Simulation summary

1. barium iron oxide Ba₄FeO₅ (Pmmm, no. 47): r2SCAN+U+rVV10 theoretical least direct gap 1.17 eV
2. lutetium actinium oxide LuAcO₃ (Imma, no. 74): DFT-HSE06 theoretical least direct gap 5.06 eV, density 9.72 g/cm³, energy above competing phases 21 meV/atom
3. potassium silver copper fluoride K₂AgCuF₆ (C2/m, no. 12): DFT-r2SCAN theoretical least direct gap 0.38 eV
4. radium barium tungsten oxide Ra₂BaWO₆ (C2/m, no. 12): DFT-r2SCAN theoretical least direct gap 3.30 eV
5. calcium copper aluminum phosphide CaCuAlP₂ (P3m1, no. 156): DFT-HSE06 theoretical least direct gap 1.19 eV
6. Cs₃TeCl (P6₃/mmc, no. 194): DFT-HSE06 theoretical least direct gap 3.28 eV
7. CsCdSbSe3 (Ama2): DFT-HSE06 theoretical least direct gap 2.83 eV
8. BeCO₃ (R3c, no. 161): DFT-HSE06 theoretical least direct gap 7.13 eV
9. CrVO3(OH) (Pm): r2SCAN+U+rVV10 theoretical least direct gap 0.69 eV
10. strontium thorium bromide SrThBr₆ (R3̄, no. 148): DFT-HSE06 theoretical least direct gap 5.54 eV
11. Be4Cl3F5 (P1): DFT-HSE06 theoretical least direct gap 8.06 eV
12. barium calcium germanide BaCaGe (Pnma, no. 62): DFT-HSE06 theoretical least direct gap 0.67 eV, density 4.10 g/cm³, energy above competing phases -41 meV/atom
13. HfSnSeS₂ (Pnma, no. 62): DFT-HSE06 theoretical least direct gap 1.38 eV
14. magnesium nickel oxide MgNi₃O₄ (Pm3̄m, no. 221): DFT-r2SCAN theoretical least direct gap 2.53 eV
15. CsBi2CuS4 (R3m): DFT-HSE06 theoretical least direct gap 0.73 eV
16. zinc manganese iron fluoride ZnMnFeF₆ (C2/m, no. 12): DFT-PBE theoretical least direct gap 0.49 eV
17. CaBeF4 (I41/amd): DFT-HSE06 theoretical least direct gap 10.37 eV
18. Na₄Te₂(CO₃) (P6̄m2, no. 187): DFT-HSE06 theoretical least direct gap 1.68 eV
19. FrSbPo2 (R-3m): DFT-HSE06 theoretical least direct gap 0.93 eV, theoretical band gap with spin-orbit coupling 0.00 eV
20. Rb2MoSCl4 (C2/m): r2SCAN+U+rVV10 theoretical least direct gap 0.15 eV
21. thallium gallium fluoride Tl₂GaF₅ (P2₁/m, no. 11): DFT-PBE theoretical least direct gap 4.59 eV
22. CsRb₂(BF₄)F₂ (Cm, no. 8): DFT-r2SCAN theoretical least direct gap 5.78 eV
23. LiH5TeO6 (P1), no spin: r2SCAN+rVV10 theoretical least direct gap 4.04 eV
24. SnGeI4F4 (Cmmm): DFT-HSE06 theoretical least direct gap 0.93 eV
25. holmium lutetium oxide Ho₂Lu₄O₉ (Cm, no. 8): DFT-HSE06 (remark: 4f levels left out) theoretical least direct gap 5.60 eV
26. calcium tungsten molybdenum oxide CaWMoO₇ (Pma2, no. 28): DFT-HSE06 theoretical least direct gap 5.17 eV
27. Cu₂Si₂S₅ (P1, no. 1): HSEsol theoretical least direct gap 2.87 eV, density 3.49 g/cm³, energy above competing phases 44 meV/atom
28. RbAlH2 (Pnma): DFT-HSE06 theoretical least direct gap 1.63 eV
29. titanium vanadium oxide TiVO₄ (Pc, no. 7): r2SCAN+U theoretical least direct gap 0.82 eV
30. TaSCl3 (P2/c): DFT-HSE06 theoretical least direct gap 2.16 eV
31. YP₃O₉ (Cc, no. 9): r2SCAN0 theoretical least direct gap 8.85 eV, density 2.83 g/cm³, energy above competing phases 7 meV/atom
32. NaAgSnSe2 (P21/m): HSEsol theoretical least direct gap 0.88 eV, density 5.60 g/cm³, energy above competing phases 28 meV/atom